| Compound | Symmetry | Case | Theory | Result |
|---|---|---|---|---|
| LaPtGe$_3$ | I4mm | [001] axis strained uniaxially by +3% | HSE12s | calculated electronic band gap 0.00 eV |
| PdIr$_2$Si$_2$ | P$\bar{3}$m1 | - | PET-MAD-S 1.6 (machine-learned potential) | volume 14.4 Å^3/atom |
| Sn3CdTeSSe2 | Amm2, orthorhombic | - | LDA | calculated electronic band gap 0.00 eV |
| Hf$_3$Zr$_2$TiAu$_3$Cu$_3$ | Cmm2 | - | SevenNet-0 (machine-learned potential) | E$_{form}$ -0.32 eV atom⁻¹ |
| Ir$_4$Ni | R$\bar{3}$m | - | PBEsol | bulk modulus K 353 GPa |
| HgCd3STe3 | R3m | - | r2SCAN | E$_{form}$ -0.50 eV atom⁻¹ |
| Pb$_2$CdSnSe$_4$ | P2/m | - | PBEsol | volume 26.3 Å^3/atom |
| Ru2O2IBr3 | P1 | on the lattice of Nb2O2IBr3 | r2SCAN | average DOS within approximately ±0.2 eV of the Fermi level 0.495 states/eV per atom |
| S1 Se2 Si2 Te1 | Cm | - | evGW0@r²SCAN | calculated electronic band gap 3.14 eV |
| Mg2Cd3Se5 | R-3m | +3.6% shear strain between [1-100] and [11-20] | PET-OMAD-S (machine-learned potential) | wavenumber of the lowest-lying optical phonon at the Brillouin zone centre (negative if imaginary) 40.04 1/cm |
| CaHgO$_2$ | R$\bar{3}$m | [11$\bar{2}$0] axis strained uniaxially by +4.5% | MVS | calculated electronic band gap 2.72 eV |
| LiSr$_2$CuO$_4$ | P4/mmm | - | PBEsol | shear modulus (VRH average) 57.03 GPa; E$_{Hill}$ 144.2 GPa; elastic stiffness c11 240.2 GPa; elastic stiffness c12 46.53 GPa; elastic stiffness c13 41.33 GPa |
| Ba$_2$CuNiGe$_6$ | Amm2 | - | SG4 | average DOS within approximately ±0.2 eV of the Fermi level 0.326 states/eV per atom |
| InAl$_3$P$_3$As | Amm2 | - | r2SCAN | wavenumber of the lowest-lying optical phonon at the Brillouin zone centre (negative if imaginary) 62.91 1/cm; Tr(κ$_L$)/3 at 300 K 31.74 W/m·K; average κ$_L$ at 300 K (isotopically pure) 31.80 W/m·K |
| MoSnS$_4$ | I$\bar{4}$ | - | HSE06 | calculated electronic band gap 0.27 eV |
| Na2TlInBr4 | P2/m | +1.5% uniaxial strain along [100] | r2SCAN | wavenumber of the lowest-lying optical phonon at the Brillouin zone centre (negative if imaginary) 29.20 1/cm |